{"compound": "CaCo3V4O12", "space_group": "Im-3", "method": "HSE06", "remark": "doubtful: the run may have ended in a false, metastable or unconverged electronic or spin state", "maximum spin magnetic moment on a single atom [Bohr magnetons]": 1.102}
{"compound": "Co2PdAu5Ni6", "space_group": "C2", "method": "HSE06", "maximum spin magnetic moment on a single atom [Bohr magnetons]": 2.324}
{"compound": "Fe6Co5Ni", "space_group": "P-3m1", "system": "(10-10) surface, 6.9 Å film", "method": "PBEsol", "remark": "doubtful: the result may have an error that comes from the set-up or the analysis", "maximum spin magnetic moment on a single atom [Bohr magnetons]": 2.930}
{"compound": "V2TiO5", "space_group": "Cmcm", "system": "(0 0 1) surface plane, 14.6 Å film", "method": "r2SCAN+D3(BJ)-ATM", "remark": "doubtful: the result may have an error that comes from the set-up or the analysis", "maximum spin magnetic moment on a single atom [Bohr magnetons]": 1.602}
{"compound": "UPt", "space_group": "Cmcm", "method": "PBEsol", "remark": "doubtful: this method may have relaxed the cell to another structure than the given one", "maximum spin magnetic moment on a single atom [Bohr magnetons]": 0.760}
{"compound": "Na3Mn2SbO6", "space_group": "C2/m", "method": "r2SCAN+rVV10", "maximum spin magnetic moment on a single atom [Bohr magnetons]": 4.370}
{"compound": "Pt3Ni5", "space_group": "Cmmm", "method": "HSE12", "maximum spin magnetic moment on a single atom [Bohr magnetons]": 1.445}
{"compound": "V4AlSe8", "space_group": "F-43m", "system": "(0 0 1) surface plane, 10.1 Å film", "method": "r2SCAN", "maximum spin magnetic moment on a single atom [Bohr magnetons]": 1.863}